Simulation summary

HSE06 gives KTaF6 (P42/mcm) (on the lattice of AgTaF6) a calculated band gap Eg of 8.58 eV.

vdW-DF2 predicts that Cs₂SrH₄ (I4/mmm) has a calculated band gap Eg of 2.94 eV.

HSE06 gives Be₆S₅O (P31m) ((0001) biaxial strain, ε = +0.8%) a calculated band gap Eg of 4.52 eV.

HSE06 predicts that SrZrPt2Zn2 (P-3m1) has a calculated band gap Eg of 0.00 eV.

HSE12s gives SrTiNb₂O₈ (C2/m) a calculated band gap Eg of 4.84 eV.

LDA predicts that KNaAg₂Te₂ (P3̄m1) has a calculated band gap Eg of 0.26 eV.

PBEsol gives KLaHf₂O₆ (C2/m) a calculated band gap Eg of 3.79 eV.

HSE06 gives Mg2CdZnTe4 (Pmm2) a calculated band gap Eg of 2.36 eV.